Computed values

With rev-vdW-DF2, we obtain for MnFe3Au2C2 (Pm) (remark: doubtful: it includes the strain energy of another functional's geometry) a mixing energy relative to Mn₂AuC and Fe₂AuC in the R-3m structure of -3.765 meV per atom. Calculations on Mn₃FeAu₂C₂ (Pm) with LDA (remark: doubtful: it includes the strain energy of another functional's geometry) yield a mixing energy relative to Mn₂AuC and Fe₂AuC in the R-3m structure of -10.69 meV per atom.